Simulation summary

Crystal & Case & Functional & Remark & Result \\
\hline
Pt_2 cluster on TiN(111) with F at 100% of the next-layer N sites & lowest form found, including any reaction with the surface & RPBE & the same calculation in r2SCAN+rVV10 missed its lab check; may include a change of the surface itself; it reacts with the surface, and a lower structure may well be missing; an idealized termination & energy released per atom when isolated adatoms aggregate into the cluster (positive if exothermic) 1.55 eV; energy per metal atom referenced to the bulk phase of the metal 0.87 eV; E$_{bind}$ per atom, free-atom reference (positive = stable) 3.95 eV \\
a 4-atom Cu cluster on α-cristobalite SiO2(101) with 4.9 Cl per nm² & lowest form found, unreacted with the surface & DFT-PBEsol & the same calculation in r2SCAN+rVV10 missed its lab check; rests on an intact structure that is metastable against reacting with the surface; the flat form isn't level & energy released per atom when isolated adatoms aggregate into the cluster (positive if exothermic) 1.89 eV; energy per metal atom referenced to the bulk phase of the metal 2.02 eV; E$_{bind}$ per atom, free-atom reference (positive = stable) 2.05 eV; reaction energy for dissociation into adsorbed fragments of 2 and 2 atoms 1.37 eV \\
4-atom Ni cluster adsorbed on Si(111) whose top Si atoms each carry one CH$_{3}$ & lowest form found, unreacted with the surface & DFT-PBEsol & the same calculation in r2SCAN+rVV10 missed its lab check; an atom lies within the surface; may include a change of the surface itself; includes the cost of raising sunken adatoms to the surface; the flat form isn't level & energy released per atom when isolated adatoms aggregate into the cluster (positive if exothermic) -0.10 eV; E_(N−1) + E$_{1}$ − E$_{N}$ (adsorbed clusters and isolated adatom) -0.92 eV \\
a 2-atom Sn cluster on bare α-Al2O3(0001) & lowest form found, unreacted with the surface & r2SCAN+rVV10 & this method missed its lab check & energy released per atom when isolated adatoms aggregate into the cluster (positive if exothermic) 0.55 eV; E_(N−1) + E$_{1}$ − E$_{N}$ (adsorbed clusters and isolated adatom) 1.10 eV; E$_{bind}$ per atom, free-atom reference (positive = stable) 2.47 eV \\
4-atom aluminum nucleus on the clean distorted cubic TaN(100) surface & lowest form found, unreacted with the surface & DFT-PBEsol & the same calculation in r2SCAN+rVV10 missed its lab check; a larger cell may hold a lower, longer shape; a soft, vacancy-free slab, unlike the real crystal & energy released per atom when isolated adatoms aggregate into the cluster (positive if exothermic) 0.25 eV; E_(N−1) + E$_{1}$ − E$_{N}$ (adsorbed clusters and isolated adatom) 0.26 eV; energy per metal atom referenced to the bulk phase of the metal 0.20 eV; E$_{bind}$ per atom, free-atom reference (positive = stable) 3.61 eV; reaction energy for dissociation into adsorbed fragments of 2 and 2 atoms 0.09 eV \\
Fe ad-cluster of 3 atoms on W(110) & lowest form found, unreacted with the surface & r2SCAN+rVV10 & this method missed its lab check & energy released per atom when isolated adatoms aggregate into the cluster (positive if exothermic) 0.17 eV; E_(N−1) + E$_{1}$ − E$_{N}$ (adsorbed clusters and isolated adatom) 0.30 eV; energy per metal atom referenced to the bulk phase of the metal 0.21 eV; E$_{bind}$ per atom, free-atom reference (positive = stable) 4.68 eV \\
4-atom Ru cluster on the bare AlN(10$\bar{1}$0) surface & lowest form found, unreacted with the surface & r2SCAN+rVV10 & this method missed its lab check; a larger cell may hold a lower, longer shape & energy released per atom when isolated adatoms aggregate into the cluster (positive if exothermic) 1.34 eV; E_(N−1) + E$_{1}$ − E$_{N}$ (adsorbed clusters and isolated adatom) 2.02 eV; energy per metal atom referenced to the bulk phase of the metal 2.30 eV; E$_{bind}$ per atom, free-atom reference (positive = stable) 4.37 eV; reaction energy for dissociation into adsorbed fragments of 2 and 2 atoms 1.40 eV \\
W4 cluster adsorbed on monolayer MoS$_{2}$ & lowest form found, unreacted with the surface & HSE06+D3(BJ)//r2SCAN+rVV10 & the same calculation in r2SCAN+rVV10 missed its lab check; rests on an intact structure that is metastable against reacting with the surface & energy released per atom when isolated adatoms aggregate into the cluster (positive if exothermic) 2.50 eV; E$_{bind}$ per atom, free-atom reference (positive = stable) 4.56 eV; reaction energy for dissociation into adsorbed fragments of 2 and 2 atoms 4.72 eV \\
a 4-atom Pt cluster on Ru(0001), with a quarter layer of O in hcp hollows (2×2) & lowest form found, unreacted with the surface & RPBE & the same calculation in r2SCAN+rVV10 missed its lab check; a larger cell may hold a lower, longer shape; rests on an intact structure that is metastable against reacting with the surface & energy released per atom when isolated adatoms aggregate into the cluster (positive if exothermic) 0.26 eV; E_(N−1) + E$_{1}$ − E$_{N}$ (adsorbed clusters and isolated adatom) 0.45 eV; energy per metal atom referenced to the bulk phase of the metal 0.65 eV; E$_{bind}$ per atom, free-atom reference (positive = stable) 4.18 eV; reaction energy for dissociation into adsorbed fragments of 2 and 2 atoms 0.92 eV \\